Calculated properties

With PET-OMat-S (machine-learned potential), we obtain for CaLaPd₂As₂ (P3̄m1) a shear modulus (Hill average) of 26.93 GPa, a Young's modulus (Hill average) of 72.16 GPa, an elastic constant C11 of 144.2 GPa, an elastic constant C12 of 94.23 GPa, an elastic constant C13 of 42.86 GPa and an elastic constant C33 of 82.71 GPa.

Calculations on Tb₂O₂Te (I4/mmm) with PBE0 yield a largest spin moment on one atom of 5.891 μB.